Simulation summary

At the r2SCAN molecular dynamics level, one impact of a neutral 5 eV Cl atom on bare Cu(111) slab (incident along the normal, on a line that passes 0.71 Å from Cu at the top and 1.90 Å from Cu at the top, slab at 0 K, depths below the host's highest atom, negative above it) (remark: the total energy wasn't well conserved; one trajectory, not a mean) shows a gain in potential energy (at 70.9 fs) of -0.86 eV, a gain in potential energy (at 87.8 fs) of 0.30 eV, a gain in potential energy (at 166.3 fs) of 0.27 eV, a gain in potential energy (at 261.7 fs) of -0.27 eV, a gain in potential energy (at 382.4 fs) of -0.84 eV and a gain in potential energy (at 495.4 fs) of -1.15 eV.
At the RPBE level, Ge impurity at the Σ9 (221)[1-10] symmetric tilt grain boundary in body-centered cubic Mo (one solute atom per 0.89 nm²) (remark: only its sign in r2SCAN was checked against measurements) shows a Rice-Wang change in the work of separation per solute atom (negative if embrittling) (solute at its most stable site on either fracture surface) of -0.91 eV.
At the LC-ωPBE-D3(BJ)/SMD//B3LYP-D4 level, Zr–O bond rupture upon HF<sub>2</sub>⁻ attack on the Zr-silicate model compound Zr(OSiH<sub>3</sub>)<sub>2</sub>(OH)-OSiH<sub>3</sub> in aqueous media (3 further explicit waters, etchant at 1 mol/L, a path on which the metal first binds the new group) (remark: this method missed its lab check; the change with temperature is unreliable; another path, with a much lower barrier, may be taken instead; the metal has fewer neighbors than in many solids, so may react far more easily than its film; the metal may hold too few waters; ωB97M-V's barriers on metals are below measured ones; forms with a further bridge, which can be much lower, were left out) shows a log10 of the Eyring rate per bond in s⁻¹ (80 °C, 1 mol/L of etchant) of 4.2.
At the hybrid DFT (HSE06) level, Al on Zr's site next to W on Hf's site in HfZrO4 (space group Pc) (polar orthorhombic phase, Hf and Zr in alternate (001) planes, charge 0, spin 1/2, about C1 symmetry, nucleus: Hf with 7 O at 2.03 to 2.35 Å, 3.51 Å from the atom with the most spin) (remark: hardly checked against measurements for such a metal; the isotropic part lacks core polarization) shows a principal ¹⁷⁷Hf hyperfine value (smallest in size) of 16.1 MHz, a principal ¹⁷⁷Hf hyperfine value (middle in size) of 16.6 MHz and a principal ¹⁷⁷Hf hyperfine value (largest in size) of 18.8 MHz.
According to optB88-vdW//rev-vdW-DF2, an adlayer of NO on Ir(100) (1.19 nm² cell) (remark: a forced packing, past saturation) has a mean adsorption energy per adsorbate (negative if bound) (14.3 per nm²) of -1.93 eV and a mean adsorption energy per adsorbate (negative if bound) (15.1 per nm²) of -1.69 eV.
At the RPBE//rev-vdW-DF2 level, the reaction SiH3N(CH3)2* → N(CH3)2* + SiH3* on Si-terminated CoSi2(111) precovered with 3.4 acac per nm² (1.49 nm² cell, acac: acetylacetonate) (remark: the surface itself rearranges; the layer rearranges into a lower form than its reference; an adsorbed state may be short-lived; it may split as it lands; the layer has a lower arrangement that the search missed; counts from the reactant's rearranged layer; the top may be too high, as its layer is in a higher form than the reactant's; the reactant is unbound in this method, so this means little) shows an activation barrier from the adsorbed reactant of 3.67 eV.
According to RPBE//rev-vdW-DF2, CH<sub>2</sub>OH adsorbed on Rh(211) precovered with hexafluoroacetylacetonate at 1.7 per nm² (1.78 nm² cell, hfac: hexafluoroacetylacetonate) (remark: the same calculation in rev-vdW-DF2 missed its lab check on clean surfaces; the layer has a lower arrangement that the search missed; the search may have missed a lower arrangement of the layer; the clean surface's cell may differ in width) has a change in adsorption energy from the clean surface (positive if weaker) of -0.09 eV.
According to DFT (r2SCAN), an In dopant on a Ta site (InTa) in hexagonal TaB<sub>2</sub> (space group P6/mmm, no. 191) (remark: not checked against measurements; the ideal crystal is unstable in this method) has a solution energy (against bulk In and bulk Ta) of 5.45 eV.
According to B3LYP-D4/C-PCM, the intermediate in the aqueous cleavage of the Si-C bond of Si(OH)3-CH2F (a cluster model of a low-k film, as made or after a plasma) by acid hydrolysis with H3O⁺ (3 further explicit waters, etchant at 1 mol/L, associative path; at this point: adduct) has a Si-C distance (bond to the leaving group) of 1.894 Å.
According to HSE06-D3(BJ)//r2SCAN+rVV10, the reaction Ga* + F* + Hdmae(g) → Ga(dmae)* + HF(g) (dmae = 2-dimethylaminoethoxide) at a top Ga atom (originally bonded to 5 F) on fivefold site of GaF<sub>3</sub>(01-12) (2.01 nm² cell) (remark: not checked against measurements) has a reaction energy of the ligand's uptake of -1.38 eV.
At the PW6B95-D3(BJ)//ωB97X-D3(BJ) level, the post-reaction complex of the gas-phase protolysis InHF<sub>2</sub> + H<sub>2</sub> → InH<sub>2</sub>F + HF (singlet) (remark: not checked against measurements) shows an enthalpy at 298 K relative to the separated reactants of -16.5 kJ/mol.
At the r2SCAN ΔSCF on r2SCAN+rVV10 geometries level, a Cl atom (bonded to 3 Ta of the surface; one of 2 alike) of the adsorbed product of the step SiH2Cl* → SiH2* + Cl* (earlier: SiH2Cl2 dissociates at its bond to Cl) on clean (110) surface of tantalum (coverage 0.81 per nm²) (remark: its lab check passed, but had no case like this; the product may have lower forms) shows a core-level Cl 2p3/2 binding energy (from the Fermi level, calibrated to one measured line) of 199.72 eV.
At the r2SCAN+rVV10 level, the removal of one surface atom as CCl2(g) on diamond(100)-(2×1), with one H on each dimer atom, after replacing 7.9 H per nm² by Cl (1.01 nm² cell) (remark: not checked against measurements; an upper bound) shows a removal energy (at the easiest site found, with any ligands taken from the surface) of 9.65 eV.
At the DFT (r2SCAN) level, an O atom (bonded to 1 In and 2 Ga; 3.88 Å from the defect) at an O vacancy holding one H (charge -1; as H on metal; the missing O was bonded to 1 In and 2 Ga; nearest metals Ga at 1.7 Å, In at 1.8 Å, Ga at 2.2 Å, Ga at 3.2 Å and Ga at 3.3 Å) in amorphous In-Ga oxide (In:Ga = 1:5) (remark: such values missed their lab check; a learned potential made the glass; metals trap two of the electrons, and in HSE06 such forms are almost never as stable as charge +1) shows a quadrupole coupling C_Q of ¹⁷O of 5.93 MHz and a field-gradient asymmetry η of 0.35.
At the r2SCAN with semicore states level, an O atom (bonded to 2 In and 2 Ga at 1.84 to 2.51 Å) in non-crystalline In–Ga–Zn oxide with [In]:[Ga]:[Zn] = 3:2:1 (defect-free, quenched sample 4) (remark: such values missed their lab check; a learned potential made the glass; the sign means little, as η is near 1) shows a quadrupole coupling C_Q of ¹⁷O of -3.25 MHz.
According to DFT (r2SCAN), a missing O atom (VO) in α-quartz GeO<sub>2</sub> (space group P3<sub>1</sub>21, no. 152) (net spin 1 μB at charge +1 and 0 μB at charge 0, in a metastable form at charge +1) (remark: one charge is never the lowest (negative U)) has a mass-weighted displacement ΔQ between the charge states (+1/0) of 4.21 amu^½ Å and a largest displacement of an atom between the charge states (+1/0) of 0.30 Å.
At the r2SCAN+rVV10 level, SiMe3Cl adsorbed on fluorinated wurtzite ZnO(0001), with 5.6 bridging F per nm² (coverage 0.92 per nm², reacted: split into SiC3H9F (with F from the surface, unbound) and Cl (on Zn), 1 Si-Cl bond opened) (remark: not checked against measurements; the slab has an unscreened polarization field; other products may be lower) shows a reactive adsorption energy from the gas (negative if exothermic) of -1.98 eV.
At the LAK on r2SCAN geometries level, an O atom (neighbours Ga at 1.81 Å (which has 4 O), Zn at 1.91 Å (4 O), Zn at 1.96 Å (4 O); 2.28 Å from the defect) at an O vacancy (charge +2; the missing O was bonded to 2 Ga and 1 Zn; nearest metals Ga at 2.0 Å, Ga at 2.1 Å, Zn at 2.1 Å, Ga at 2.2 Å and Ga at 3.2 Å) in amorphous GaZnO_x (Ga/Zn = 1/1) (remark: such values missed their lab check; a learned potential made the glass; includes a lasting rearrangement of the glass; the sign means little, as η is near 1) shows a quadrupole coupling C_Q of ¹⁷O of 4.41 MHz and a field-gradient asymmetry η of 0.97.
At the DFT (r2SCAN) level, a Ga atom (bonded to 5 O; 3.31 Å from the defect) at interstitial H (charge -1; as H on metal; nearest metals Ga at 1.6 Å, Zn at 1.8 Å, Ga at 3.1 Å, In at 3.2 Å and Ga at 3.3 Å) in amorphous In-Ga-Zn oxide (In:Ga:Zn = 1:3:2) (remark: not checked against measurements; a learned potential made the glass; usually not the lowest form at this charge; without the cell's charged background, about 0.2 eV higher per unit of positive charge; with the core hole its sign may differ) shows an initial-state Ga 1s binding-energy shift (relative to its element's mean in the defect-free film) of 0.06 eV and an initial-state Ga 1s binding-energy shift (relative to the same atom without the defect) of 0.12 eV.
At the hybrid DFT (HSE06) level, an Ir dopant on a Ti site (IrTi) in rutile TiO<sub>2</sub> (space group P4<sub>2</sub>/mnm, no. 136) (charge +3, spin 1, about D2h symmetry) (remark: the ground state is unsure) shows a net spin on all the Ir atoms of 1.05 electrons, a net spin on all the O atoms of 0.95 electrons and a net spin on all the Ti atoms of 0.00 electrons.
At the DFT (r2SCAN) level, Sc on Si's site next to interstitial H in 4H-SiC (space group P63mc) (4H polytype, charge -2, on the Si site with 4 C at 1.88 to 1.89 Å) (remark: such values missed their lab check) shows an initial-state C 1s binding-energy shift from the perfect crystal (one atom 2.0 Å from the defect's centre) of -1.79 eV, an initial-state C 1s binding-energy shift from the perfect crystal (mean over 2 atoms 2.1 Å from the defect's centre) of -1.87 eV, an initial-state C 1s binding-energy shift from the perfect crystal (mean over 3 atoms 2.9 Å from the defect's centre) of -0.90 eV, an initial-state C 1s binding-energy shift from the perfect crystal (one atom 3.1 Å from the defect's centre) of -1.75 eV, an initial-state C 1s binding-energy shift from the perfect crystal (one atom 3.5 Å from the defect's centre) of -0.51 eV and an initial-state C 1s binding-energy shift from the perfect crystal (one atom 4.2 Å from the defect's centre) of -0.90 eV.
At the rev-vdW-DF2 level, the reaction Ti(CH3)Cl3* → Ti(CH2)Cl3* + H* on Si-terminated C54-TiSi2(111) precovered with 5.9 I per nm² (1.36 nm² cell) (remark: this method missed its lab check on clean surfaces' barriers; the layer has a lower arrangement that the search missed; the surface itself rearranges) shows an energy of the transition state relative to the gas-phase reactant of 1.31 eV.
According to transition-state theory on ωB97M-V//r2SCAN+rVV10, the reaction O-Zr(C5H5)(NMe2)2* + H2O → O-Zr(C5H5)(NMe2)(OH)* + HNMe2 (co-reactant's ligand exchange; following O-H* + ZrCp(NMe2)3 → O-Zr(C5H5)(NMe2)2* + HNMe2; the grafted Zr is bonded to one O and one OH of the surface) on hydroxylated hexagonal La2O3(0001), with 10.0 OH per nm² (1.20 nm² cell) (remark: r2SCAN+rVV10 missed its lab check on barriers; the barrier may be largely the molecule's release from another site) has a log10 of the rate of crossing the barrier in s⁻¹ (from the gas at 1 Torr, per free site, 400 °C) of 4.9, a log10 of the rate constant of crossing the barrier in s⁻¹ (from the adsorbed state, 100 °C) of 8.3, a log10 of the rate constant of crossing the barrier in s⁻¹ (from the adsorbed state, 200 °C) of 9.4, a log10 of the rate constant of crossing the barrier in s⁻¹ (from the adsorbed state, 300 °C) of 10.1 and a log10 of the rate constant of crossing the barrier in s⁻¹ (from the adsorbed state, 400 °C) of 10.6.
According to r2SCAN+rVV10, Bi-doped Al(111) with 0.25 ML Bi substituted in the surface layer (remark: the added element's arrangement is assumed) has a work function of 4.15 eV.